{"compound": "AgCo₃(100) surface", "space_group": "I4/mmm", "system": "t_film = 5.5 Å", "method": "DFT (PBE)", "electronic DOS in a window of about ±0.2 eV centered on the Fermi energy [states/eV per atom]": 1.419, "spin polarization near EF [%]": -77.54, "highest spin moment of any atom [Bohr magnetons]": 1.877}
{"compound": "rutile WO₂(110) surface", "system": "t_film = 10.5 Å", "method": "r2SCAN meta-GGA", "electronic DOS in a window of about ±0.2 eV centered on the Fermi energy [states/eV per atom]": 0.353}
{"compound": "2H-InCuO₂", "space_group": "P6₃/mmc", "system": "Pb_In center, 1 of 8 replaced", "method": "DFT (PBE)", "remark": "doubtful", "M_tot per cell [Bohr magnetons]": 0.114, "highest spin moment of any atom [Bohr magnetons]": 0.012}
{"compound": "Cs2SBr3I3", "space_group": "R3m", "method": "PET-MAD-S 1.6 (machine-learned potential)", "atomic volume [Å³ per atom]": 38.7}
{"compound": "InSe", "space_group": "R3m", "method": "HSE06+D3(BJ)", "calculated direct gap Eg,dir [eV]": 1.053, "lab value": "smallest direct gap = 1.35 eV (rhombohedral)"}
{"compound": "NiSb2", "system": "(100) film, about 10 Å thick, with Pb for the outermost Sb", "method": "DFT (PBE)", "E_vac − EF [eV]": 3.99}
{"compound": "PbSn₂GeSi₈", "space_group": "Cm", "method": "DFT (PBEsol)", "atomic volume [Å³ per atom]": 23.7}
{"compound": "Zn₄CdS₃Te₂", "space_group": "R3m", "method": "Stillinger-Weber (force field)", "Hill shear modulus [GPa]": 35.97, "VRH-averaged elastic modulus E [GPa]": 95.31, "c11 [GPa]": 161.7, "c12 [GPa]": 76.80, "c13 [GPa]": 56.85, "c33 [GPa]": 125.0}
{"compound": "Bi₂Te₃", "space_group": "R3̄m", "system": "sheet, 1L", "method": "PBE+D3", "VBM depth below vacuum [eV]": 5.45, "lab value": "Bi2Te3 (R-3m): ionisation energy = 5.3 eV (photoemission threshold)"}
{"compound": "GeBi₂Te₄", "space_group": "R3̄m", "system": "sheet, 1L", "method": "optB86b-vdW", "cleavage energy [J/m^2]": 0.37}
{"compound": "Hf2ZrTiSi4", "space_group": "Pm", "system": "As substituting for Si (site 1 of 4), 1 in 16", "method": "DFT (PBE)", "substitution energy [eV]": 0.42}
{"compound": "MoTaS₄", "space_group": "P6̄m2", "system": "Cr_Mo center, +1% biaxial strain in the (0001) plane, 1/4 doping", "method": "DFT (PBE)", "remark": "doubtful", "electronic DOS in a window of about ±0.4 eV centered on the Fermi energy [states/eV per atom]": 0.346}
{"compound": "NbWMo2S8", "space_group": "P1", "system": "As substituting for S (site 5 of 8), 1 in 24", "method": "DFT (PBEsol)", "remark": "doubtful", "electronic DOS in a window of about ±0.4 eV centered on the Fermi energy [states/eV per atom]": 0.296}
{"compound": "GaInSc₂O₆", "space_group": "R3", "method": "MACE-MPA-0 (machine-learned potential)", "formation energy from the elements [eV per atom]": -2.74}
{"compound": "BiSbTeSe₂", "system": "sheet", "method": "DFT (PBE)", "remark": "doubtful", "VBM depth below vacuum [eV]": 5.34}
{"compound": "MgZn2O3", "space_group": "P3m1", "system": "N substituting for O (next to 3 Mg and 1 Zn), 16.7% N", "method": "TASK", "M_tot per cell [Bohr magnetons]": 0.996, "highest spin moment of any atom [Bohr magnetons]": 0.394}